First-principles data

WMn2 [Fd-3m], titanium dopant on a manganese site (Ti(Mn)), substitution level 1/16 | DFT (r2SCAN) | unit-cell parameter a: 6.670 Å | ⟨dNN⟩ (dopant site, 6-fold coordination): 2.407 Å | volumetric strain based on volume per atom: 1.826 %
Ni4Cu3Al7 [Amm2] | DFT (r2SCAN) | unit-cell parameter a: 2.908 Å | lattice parameter b: 4.092 Å | c-axis lattice parameter: 28.68 Å
cubic perovskite strontium ferrate(IV) [Pm-3m], chromium dopant on an iron site (Cr(Fe)), substitution level 1/7 | DFT (r2SCAN) | unit-cell parameter a: 3.832 Å | ⟨dNN⟩ (dopant site, 6-fold coordination): 1.890 Å | volumetric strain based on volume per atom: 0.369 %
RhCo3Pt2 [P-3m1] | DFT (r2SCAN) | unit-cell parameter a: 2.672 Å | c-axis lattice parameter: 12.78 Å | ρ_calc: 14.08 g/cm³ | mean NN distance: 2.615 Å | closest atom–atom distance: 2.587 Å
CdIn4Sb4Se [Cm] | DFT (PBEsol) | unit-cell parameter a: 7.917 Å | lattice parameter b: 4.571 Å | c-axis lattice parameter: 18.69 Å
Ag7Cu [I4/mmm] | DFT (r2SCAN) | unit-cell parameter a: 4.071 Å | c-axis lattice parameter: 16.00 Å
InGa7As3Sb5 [Pm] | DFT (r2SCAN) | unit-cell parameter a: 6.985 Å | lattice parameter b: 4.234 Å | c-axis lattice parameter: 14.72 Å
ZrNbMoN3 [P-3m1] | DFT (r2SCAN) | unit-cell parameter a: 3.000 Å | c-axis lattice parameter: 16.71 Å